Computed values

Task: estimate the r²SCAN result for AlGaN2 (R-3m).
Answer: volume 8.8 Å³ per atom

Q: What does RPBE give for a sheet of WSSe (remark: without LO-TO splitting)?
A: The highest zone-center phonon is 397 cm⁻¹.

Task: estimate the RPBE result for Lu3Ru2 (P63/m) (remark: doubtful).
Answer: density of states within about 0.2 eV of the Fermi level 0.450 states/eV per atom

Task: estimate the r²SCAN result for Ba3SrSn2O8 (Amm2).
Answer: formation energy -2.65 eV per atom

Q: What does PBE+U give for Cu2GaScO4 (P-3m1)?
A: The electron effective mass is 0.45 electron masses.

Q: What does HSE06@PBE give for AlBN2 (Pmm2)?
A: The computed smallest direct gap is 4.695 eV.

Task: estimate the GGA-PBEsol result for B1 lanthanum monoselenide.
Answer: density of states within about 0.2 eV of the Fermi level 0.596 states/eV per atom, mean Fermi velocity 6.856 10⁵ m/s, shear modulus (Hill average) 34.52 GPa, Young's modulus (Hill average) 90.24 GPa, elastic constant C11 195.6 GPa and elastic constant C12 19.12 GPa

Task: estimate the SevenNet-l3i5 (machine-learned potential) result for MgLa2GeO6 (P4/mmm).
Answer: bulk modulus 163 GPa

Task: estimate the GGA-PBE result for WMoO6 (P4mm) ((001) biaxial strain, ε = -1.5%).
Answer: lattice constant a 5.251 Å, density 5.430 g/cm³, mean distance to the nearest neighbour 1.808 Å and longest distance from O to its first shell of neighbours 1.896 Å

Q: What does GGA-PBEsol give for MoWN2 (P-6m2) ((0001) biaxial strain, ε = -1%)?
A: The computed band gap is 0.00 eV.

Task: estimate the GGA-PBEsol result for Ta3VW2N6 (Pmm2) (+3% biaxial strain in the (001) plane).
Answer: volume 10.6 Å³ per atom

Q: What does r²SCAN give for Cd3ZnTe4 (Cm) ((001) biaxial strain, ε = -3%)?
A: The longest distance from Cd to its first shell of neighbours is 2.843 Å and the strain normal to the (001) plane is 3.131 %.

Task: estimate the DFT-LDA result for WMoSi4 (Cmmm) (-1.5% biaxial strain in the (100) plane).
Answer: lattice constant a 4.521 Å, lattice constant b 7.657 Å, lattice constant c 4.430 Å, density 8.493 g/cm³, mean distance to the nearest neighbour 2.540 Å and shortest distance from W to its first shell of neighbours 2.553 Å

Task: estimate the r²SCAN result for Sr2ZrTaO6 (P4/mmm).
Answer: density of states within about 0.2 eV of the Fermi level 0.192 states/eV per atom

Q: What does SevenNet-l3i5 (machine-learned potential) give for KLiTa2O6 (R32)?
A: The formation energy is -2.62 eV per atom.

Q: What does GGA-PBE give for Mn16HgAl12 (I-43m)?
A: The lattice constant a is 9.420 Å.